Computed values

optB88-vdW gives SrCaN₄ in C2, No. 5 a mean density of states in a window of roughly ±0.4 eV centred on E_F of 0.451 states/eV per atom.
AM05 predicts that the Ag(Cu)⁰ defect (site 3 of 3) in AgCu₇ in Cmmm, No. 65 (32-atom cell) has a mean density of states in a window of roughly ±0.4 eV centred on E_F of 0.290 states/eV per atom.
BEEF-vdW gives Cu substituting for Au (next to 6 Al and 4 Au) in Au3Al2 in Pnma (1 in 24) a mean density of states in a window of roughly ±0.4 eV centred on E_F of 0.240 states/eV per atom.
r2SCAN+rVV10 predicts that the Vac(Fe)⁰ defect in FePt₆Cu in Fm3̄m, No. 225 (32-atom cell) (remark: not the ground state) has a mean density of states in a window of roughly ±0.4 eV centred on E_F of 0.828 states/eV per atom, a spin polarisation in the vicinity of the Fermi level of -8.51 % and a largest local spin magnetic moment μ_spin of 3.531 μB.
SOGGA gives the Zn(Al) defect in AuCu₂AlS₄ in I4̄2m, No. 121 (1 in 4) a mean density of states in a window of roughly ±0.4 eV centred on E_F of 0.613 states/eV per atom.
r2SCAN gives the Alᵢ⁰ defect in Ti₄AlAsN₂ in P6̄m2, No. 187 (32-atom cell) a mean density of states in a window of roughly ±0.4 eV centred on E_F of 0.457 states/eV per atom.
rVV10 gives the Hᵢ⁰ defect in TaWS₃Se in Pm, No. 6 (24-atom cell) a mean density of states in a window of roughly ±0.4 eV centred on E_F of 0.398 states/eV per atom.
PBEsol gives Zn substituting for Ga (next to 12 Fe and 2 Ga) in Fe13Ga3 in Amm2 (1 in 6) a mean density of states in a window of roughly ±0.4 eV centred on E_F of 0.878 states/eV per atom, a spin polarisation in the vicinity of the Fermi level of -16.51 %, a net magnetic moment of the simulation cell (spin only) of 56.53 μB and a largest local spin magnetic moment μ_spin of 2.398 μB.
PBEsol gives La₂Ir₃AgSb₄ in P4̄m2, No. 115 a mean density of states in a window of roughly ±0.4 eV centred on E_F of 0.478 states/eV per atom.
HSE06 predicts that Sc₃ZnO in Pm3̄m, No. 221 has a mean density of states in a window of roughly ±0.4 eV centred on E_F of 0.355 states/eV per atom.
r2SCAN predicts that the Vac(Ag)⁰ defect (site 1 of 3) in SrAg₆Zn₆ in C2/m, No. 12 (26-atom cell) has a mean density of states in a window of roughly ±0.4 eV centred on E_F of 0.337 states/eV per atom.
HSE06 gives the Na(Sr) defect in Sr₂Mg₄SnGe₃ in C222, No. 21 (1 in 6) a mean density of states in a window of roughly ±0.4 eV centred on E_F of 0.212 states/eV per atom.